{"compound": "La₂Ti₄O₁₁", "space_group": "P321", "method": "r2SCAN", "computed minimum direct band gap [eV]": 2.58}
{"compound": "RbCuMg3Te4", "space_group": "C2/m", "method": "HSEsol", "computed minimum direct band gap [eV]": 2.72, "density [g/cm^3]": 3.93}
{"compound": "CsInSb₄", "space_group": "C2", "method": "r2SCAN", "computed minimum direct band gap [eV]": 1.38}
{"compound": "Pb₃W₂O₉", "space_group": "R3̄m", "method": "r2SCANh", "computed minimum direct band gap [eV]": 3.74, "computed Eg^SOC [eV]": 3.55, "density [g/cm^3]": 10.28, "energy above the lowest-energy combination of other phases [meV per atom]": 67}
{"compound": "Na₂GeS₃", "space_group": "Cmc2₁", "method": "HSE06", "computed minimum direct band gap [eV]": 3.63}
{"compound": "orthorhombic ZnSnN2", "space_group": "Pna21", "method": "HSE06", "computed minimum direct band gap [eV]": 1.41, "density [g/cm^3]": 6.55, "energy above the lowest-energy combination of other phases [meV per atom]": 26}
{"compound": "Sc₂Se₃", "space_group": "Fddd", "method": "HSE06", "computed minimum direct band gap [eV]": 1.48, "computed Eg^SOC [eV]": 1.30, "density [g/cm^3]": 4.48, "energy above the lowest-energy combination of other phases [meV per atom]": -120, "experimental value": "band gap = 2.13 eV, density = 4.55 g/cm³ (Sc2S3 type, orthorhombic, 298 K)"}
{"compound": "Rb₃Ag₂GaS₄", "space_group": "P2₁/c", "method": "HSE06", "computed minimum direct band gap [eV]": 3.07}
{"compound": "CeCdN2", "space_group": "P3m1", "method": "HSE06", "computed minimum direct band gap [eV]": 2.97, "density [g/cm^3]": 7.38, "energy above the lowest-energy combination of other phases [meV per atom]": 151}
{"compound": "CdZnInOF₅", "space_group": "Cmm2", "method": "HSE06", "computed minimum direct band gap [eV]": 3.73}
{"compound": "ZnInAl₃As₄Se", "space_group": "R3m", "method": "HSE06", "computed minimum direct band gap [eV]": 1.51, "computed Eg^SOC [eV]": 1.38, "density [g/cm^3]": 4.41, "energy above the lowest-energy combination of other phases [meV per atom]": 23}
{"compound": "CuSbTe2", "space_group": "Pnma", "method": "HSE06+D3", "computed minimum direct band gap [eV]": 1.19, "density [g/cm^3]": 6.76, "energy above the lowest-energy combination of other phases [meV per atom]": 34}